r2SCAN+SOC predicts that Pd7SiAl8 (I4/mmm) (close pair) (remark: doubtful: it includes the strain energy of another functional's geometry) has a pair interaction energy E_int (negative values indicate attraction) of 0.453 eV.
r2SCAN meta-GGA predicts that the (100) tetragonal GdCsTe4 surface (No. 125) (film thickness 6.8 Å) has a magnetization M of 1.2 μ_B/atom.
r2SCAN meta-GGA gives a (10-10) film of Li3YAs2 (about 11 Å thick (on the ordered crystal's own axes), with Na for the outermost Li) an ionisation energy of 3.0 eV.
AM05 gives a neutral P vacancy (site 2 of 2) in In5P3Sb2 (C2) (40-atom cell, from the pure elements) (remark: doubtful: it includes the strain energy of another functional's geometry) a defect formation energy of 1.8 eV.
r2SCAN+D3(BJ) gives orthorhombic tin dioxide (SnO2) (No. 62) a computed E_gap of 2.2 eV. In the lab, SnO2 (P42/mnm) shows a band gap of 3.54 eV.
SCAN+rVV10 predicts that a (100) film of NbFe4B2 (about 8 Å thick (on the ordered crystal's own axes), with Os for the outermost Fe) has a work function Φ of 5.2 eV.
HSE06 hybrid DFT predicts that monoclinic CdCu2GeSe3Te (No. 8) (remark: doubtful) has a computed largest E_g near the Fermi energy of 0.762 eV.
r2SCAN meta-GGA predicts that a neutral V_Ta center in monoclinic TaZrC2 (No. 12) (32-atom supercell, referenced to the pure elements) (remark: doubtful: it includes the strain energy of another functional's geometry) has a defect formation energy of 6.1 eV.
r2SCAN meta-GGA predicts that the (101) tetragonal CoTi4Ge3 surface (No. 140) (film thickness 4.4 Å) has a specific surface energy of 1.7 J/m^2.
DFT (PBEsol) gives Zn substituting for Ni in BiNiF6 (R-3) (1 in 4) (remark: doubtful) a spin polarisation of the electronic states near the Fermi level of 57.75 % and a cell spin magnetic moment of 2 Bohr magnetons.
PET-OMat-S (machine-learned potential) predicts that a neutral V_Ag center in orthorhombic AgCs2As (No. 63) (32-atom supercell, referenced to the pure elements) has a defect formation energy of 1.0 eV.
DFT (PBEsol) gives orthorhombic Ni5Fe (No. 38) a unit-cell edge length a of 4.013 Å, a length of lattice vector b of 2.458 Å and a c lattice constant of 12.80 Å.
r2SCAN+rVV10 gives the (010) orthorhombic Cu2NiSc3 surface (No. 65) (film thickness 20.2 Å) a work function Φ of 3.6 eV.
r2SCAN meta-GGA predicts that a Sc_Ru center in tetragonal perovskite SRO (No. 140) (substituted fraction x = 1/8) has a mean density of states in a window of roughly ±0.4 eV centred on E_F of 0.214 states/eV per atom, a spin polarisation of the electronic states near the Fermi level of -82.74 %, a cell spin magnetic moment of 15 Bohr magnetons and a largest local spin magnetic moment μ_spin of 1.448 Bohr magnetons.
r2SCAN meta-GGA predicts that the (010) monoclinic InBNP surface (No. 8) (film thickness 7.5 Å) has a computed E_g^dir of 0.843 eV.
PET-MAD-S 1.6 (machine-learned potential) predicts that a neutral Te_S center in tetragonal ScLa2Te2S2 (No. 139) (35-atom supercell, referenced to the pure elements) has a defect formation energy of 2.5 eV.
DFT (PBEsol) predicts that cubic BiPu4Sb3 (No. 221) (remark: doubtful) has a formation energy per atom of -0.6 eV/atom.
HISS gives the (11-20) surface plane of hexagonal magnesium oxide (MgO) (No. 186) (film thickness 4.9 Å) an ionisation energy of 6.9 eV. As measured, MgO (Fm-3m) has an ionisation energy of 6.7 eV (MIES).
DFT-LDA gives the (100) orthorhombic Mo3Nb2Ta surface (No. 51) (film thickness 9.1 Å) (remark: doubtful) a mean density of states in a window of roughly ±0.2 eV centred on E_F of 0.924 states/eV per atom.
r2SCAN+rVV10 gives a neutral N vacancy (next to 2 Hf and 4 Zr) in HfZrCN (P4mm) (48-atom cell) a mean density of states in a window of roughly ±0.4 eV centred on E_F of 0.215 states/eV per atom.
DFT (PBEsol) predicts that a Ge_Ni center in tetragonal Ni2HfSi2 (No. 139) (substituted fraction x = 1/10) has a mean density of states in a window of roughly ±0.4 eV centred on E_F of 0.405 states/eV per atom.
r2SCAN+rVV10 gives triclinic Ni7Pt4Fe (No. 2) a magnetization M of 0.9 μ_B/atom.
HSE06 hybrid DFT gives rhombohedral Al2Pt4LaMg (No. 166) a mean density of states in a window of roughly ±0.2 eV centred on E_F of 0.325 states/eV per atom.
DFT (PBEsol) gives ZrAuZn2 (F-43m) (remark: without LO-TO splitting) a highest phonon wavenumber at q = 0 (without LO–TO splitting) of 190 1/cm.